Calculated properties

Within LDA, AlB3N3P (Cm) (-0.5% uniaxial strain along [001]) is found to have a longest distance from N to its first shell of neighbours of 1.617 Å and a mean transverse strain of 0.076 %.
alpha-NaH2N (Fddd) (uniaxially strained by +1.5% along [001]) was studied in PBEsol, where its longest distance from N to its first shell of neighbours equals 1.035 Å.
Within PBEsol, monoclinic Ge3Si3N8 (Pm) (biaxial ε∥ = -1%, (010) plane) is found to have a longest distance from N to its first shell of neighbours of 1.854 Å and a strain normal to the (010) plane of 0.481 %.
monoclinic HfTi5N6 (C2/m) (uniaxially strained by +1.6% along [100]) was studied in PBEsol, where its longest distance from N to its first shell of neighbours equals 2.186 Å and its mean transverse strain equals -0.366 %.
monoclinic Hf2Zr3Ti3N8 (P2/m) (biaxial ε∥ = -3%, (001) plane) was studied in PBEsol, where its longest distance from N to its first shell of neighbours equals 2.326 Å and its strain normal to the (001) plane equals 1.237 %.
Within r2SCAN, orthorhombic Ta5V3N8 (Fmm2) is found to have a longest distance from N to its first shell of neighbours of 2.209 Å.
Within PBEsol, monoclinic HfGe4SiN8 (C2/m) (uniaxially strained by -1.5% along [001]) is found to have a longest distance from N to its first shell of neighbours of 2.111 Å and a mean transverse strain of 0.333 %.
monoclinic Hf2Zr5N7 (C2/m) (biaxial ε∥ = -2.4%, (010) plane) was studied in PBEsol, where its longest distance from N to its first shell of neighbours equals 2.289 Å and its strain normal to the (010) plane equals 1.789 %.
Within PBE, monoclinic AsAl2BN4 (Pm) (biaxial ε∥ = +1.5%, (001) plane) is found to have a longest distance from N to its first shell of neighbours of 2.083 Å and a strain normal to the (001) plane of -0.957 %.
Within PBEsol, orthorhombic SnGe2N4 (Imma) (biaxial ε∥ = -1%, (001) plane) is found to have a longest distance from N to its first shell of neighbours of 2.149 Å and a strain normal to the (001) plane of 0.853 %.
monoclinic Ga6N5P (Cm) (biaxial ε∥ = +1%, (001) plane) was studied in PBE, where its longest distance from N to its first shell of neighbours equals 2.060 Å and its strain normal to the (001) plane equals -0.707 %.
monoclinic WMo3N2 (C2/m) (biaxial ε∥ = -2%, (010) plane) was studied in r2SCAN, where its longest distance from N to its first shell of neighbours equals 2.150 Å and its strain normal to the (010) plane equals 1.377 %.
orthorhombic B2NP (Amm2) (under 1 GPa pressure) was studied in r2SCAN+D3(BJ), where its longest distance from N to its first shell of neighbours equals 1.585 Å and its change in volume equals -3.204 %.
monoclinic ScAl3N4 (Cm) (biaxial ε∥ = +2%, (100) plane) was studied in r2SCAN, where its longest distance from N to its first shell of neighbours equals 2.146 Å and its strain normal to the (100) plane equals -2.095 %.
Within r2SCAN, Zr3N2O3 (Cmc21) is found to have a longest distance from N to its first shell of neighbours of 2.241 Å.
Within PBE, Ta2W3MoN6 (Amm2) (+1.5% uniaxial strain along [010]) is found to have a longest distance from N to its first shell of neighbours of 2.237 Å and a mean transverse strain of -0.330 %.